DFT results

SiClI$_2$(a) → SiClI(a) + I(a) on CoSi$_2$(110)-Co/Si
functional: r2SCAN+rVV10//rev-vdW-DF2
remark: the same calculation in rev-vdW-DF2 missed its lab check; the saddle has no imaginary mode on a rigid slab
intrinsic activation energy of the surface step, from the adsorbed reactant: 0.02 eV

amorphous 5:1:6 indium-gallium-zinc oxide, In atom (bonded to 6 O; 2.69 Å from the defect) at interstitial H (charge -1; as a hydroxyl; nearest metals Zn at 2.6 Å, In at 2.7 Å, Ga at 2.8 Å, In at 2.9 Å and In at 2.9 Å)
functional: HSE06 on r2SCAN geometries
remark: such values missed their lab check, which had only other elements; a learned potential made the glass; it may ionize in a larger cell; metals trap two of the electrons, and in HSE06 such forms are almost never as stable as charge +1
QCC C_Q for In-115: -121 MHz

aqueous cleavage of the Si-Si bond of Si(OH)F-Si on an edge of a ten-atom cage cut from silicon and capped with H, as on a (100) face (a cluster model of silicon) by acid hydrolysis with H3O⁺, 1 M etchant, 3 more waters treated explicitly, associative channel
functional: PBE0-D3(BJ)/SMD//B3LYP-D4
remark: this method missed its lab check; probably too high, as the hydronium must stay beside the bond
Gibbs energy of activation at 25 °C taken as the largest increase from the reactants or any preceding minimum: 121.7 kJ mol⁻¹
log10 of the pseudo-first-order Eyring rate constant per bond in s⁻¹ at 25 °C and 1 mol/L etchant: -8.5

SiH$_2$CH$_3$ on Si-terminated Mo$_3$Si(110) with 3.0 preadsorbed CO per nm², cell cross-section 1.35 nm^2
functional: rev-vdW-DF2
Bader charge on the adsorbate (net): -0.20 e
work function change upon adsorption, ΔΦ: -0.40 eV
top harmonic vibrational frequency of the adsorbed species: 3045 cm^-1

interstitial H in amorphous In-Ga-Sn oxide (In:Ga:Sn = 4:1:1)
functional: r²SCAN
remark: a learned potential made the glass; not checked against measurements; the RPA puts such levels lower in energy; some of its traps are shallow in r2SCAN, and may ionise in a larger cell
σ[ε(+1/-1)], site-to-site: 0.31 eV
standard deviation over sites of the transition level ε(+1/-1), including any exothermic hop at each charge: 0.29 eV

α-quartz SiO2 (space group P3221), Ge on Si's site next to S on O's site, charge -1, spin 1/2, about C1 symmetry, nucleus: O with 1 Si at 1.59 Å and 1 Ge at 1.84 Å, 1.84 Å from the atom with the most spin
functional: DD-PBE0 on HSE06 geometries
remark: a lower, rearranged state exists
a$_{iso}$(¹⁷O): -131 MHz
uniaxial hyperfine constant b of the oxygen-17 nucleus (A∥ = a + 2b): -24.3 MHz
¹⁷O quadrupole coupling constant: -4.58 MHz
site spin magnetisation (Voronoi-cell integration): 0.149 electrons

N adsorbed on clean Si(100)-p(2×2) with tilted dimers, 13.5 atoms/nm², 1.18 nm^2 surface supercell
functional: r2SCAN+rVV10
remark: a rebuilt layer, which a real surface needn't reach
Bader charge averaged over added nitrogen atoms that each bind 3 Si and sit over 0.6 Å below one or more of those: -2.36 e
average d(N–Si) (added N bound to 3 Si, one or more of which sit over 0.6 Å above it): 1.764 Å

gas-phase dissociative electron attachment e⁻ + SbMe2(NEt2) → SbMe(NEt2) + CH3⁻
functional: PBE0-D3(BJ)//ωB97X-D3(BJ)
remark: not checked against measurements
thermodynamic threshold (T = 0 K): 2.43 eV

bare (0001)-oriented α-Al$_2$O$_3$ substrate, ordered monolayer of the carboxylic acid C7H5F9O2 (R-COOH → RCOO* + H*, R = 1H,1H,2H,2H-perfluorohexyl, H* on a surface anion), 2.04 molecules/nm², 2 per cell
functional: rev-vdW-DF2
remark: includes a rearrangement of the surface; a surface atom has sunk, which raises the work function, and another form may be as low
number of gauche defects in the chains: 1 per cell
average number of bonds formed with the substrate: 2 per molecule
average O–Al bond length (molecule–surface): 1.89 Å
distance from the adsorbed molecule's F to the surface Al it is bonded to: 2.05 Å

an N vacancy near the interface of Al2O3 on GaN(0001), 6.2 Å into the GaN from interface 2, the N face, (000-1), of GaN against Al2O3
functional: r²SCAN
remark: one site in one model; shallow levels aren't counted
q(E$_F$ = E$_{VBM}$), GaN: 1 e
stable defect charge state at E$_F$ = E$_C$ of GaN: 0.00 e

the reaction Al(N(CH3)2)(CH3)* → Al(CH3)* + N(CH3)2* on Al-terminated D023-ZrAl3(110)
functional: harmonic transition-state theory on RPBE//rev-vdW-DF2
log10(k$_1$/s⁻¹), forward step, T = 200 °C: 7.1
log10(k$_1$/s⁻¹), forward step, T = 300 °C: 8.1
log10(k$_1$/s⁻¹), forward step, T = 400 °C: 8.9
base-10 logarithm of the per-site reverse rate constant in s⁻¹ at 300 °C and unit coverages: 6.3

amorphous In-Zn mixed oxide with a molar In-to-Zn ratio of 2:1, O atom (bonded to 1 In and 3 Zn at 1.94 to 2.30 Å), quenched structure 6, no defects
functional: LAK on r2SCAN geometries
remark: such values missed their lab check; a learned potential made the glass
nuclear quadrupole coupling constant C_Q of ¹⁷O: -2.69 MHz

uncovered (10$\bar{1}$0) surface of hexagonal wurtzite-type ZnO, ordered monolayer of the amine C6H7N (R-NH2 → RNH2*, R = phenyl), 2.98 molecules/nm², 1 per cell
functional: rev-vdW-DF2
remark: not checked against measurements
average reaction energy per adsorbate (uncoated surface and gas as reference, negative = favourable): -1.65 eV
monolayer formation energy per unit area from the uncoated surface and the gas (negative if favourable): -4.9 eV/nm²

bond scission of adsorbed CFO that gives CO* and F* on iridium (100)
functional: harmonic transition-state theory on rev-vdW-DF2
remark: this method missed its lab check on barriers
log10(k$_1$/s⁻¹), forward step, T = 200 °C: 9.0
log10(k$_1$/s⁻¹), forward step, T = 300 °C: 9.7
log10(k$_1$/s⁻¹), forward step, T = 400 °C: 10.3
base-10 logarithm of the per-site reverse rate constant in s⁻¹ at 300 °C and unit coverages: 2.1

HfO$_2$ (polar orthorhombic Pca2₁) doped with Eu on 18.8% of the cation sublattice and charge-balanced by vacancies on 4.69% of O sites, no applied stress, random alloy modelled by one Hf$_{26}$Eu$_6$O$_{61}$ SQS, single-domain, axis convention: 1 the longest axis, 3 parallel to P on the fluorite-referenced branch
functional: LDA
remark: not checked against measurements; the polar phase is strongly distorted; a more distorted form of the stress-free polar phase is lower; functionals disagree widely
e$_{33}$: -1.31 C/m²

a free-standing (101) film of 8 cation layers cut from polar orthorhombic (Pca21) Hf0.5Zr0.5O2, polar axis c, Hf and Zr in alternate planes, with 1 × (O replaced by 2 F) on each face per 37 Å² cell
functional: LDA on r2SCAN+rVV10 geometries
remark: not checked against measurements; includes the effect of the field from its faces' net charge; the bare film is only metastable; it may have no barrier to the lower form; only metastable
formation energy of the F-substituted slab from the clean slab and HF with loss of H$_2$O, per O replaced by 2 F (negative if favourable): -3.215 eV